Calculated properties

Task: estimate the DFT (r2SCAN) result for orthorhombic YbOs$_{2}$Al$_{10}$ (Cmcm, orthorhombic).
Answer: real permittivity ε′ at 633 nm 14 and Im(ε) at 633 nm 26

Q: What does DFT (r2SCAN) give for tetragonal HfTaIr$_{2}$ (P4/mmm, tetragonal)?
A: The wavelength at the reflectance minimum is 640 nm and the minimum reflectance of the dip is 43 %.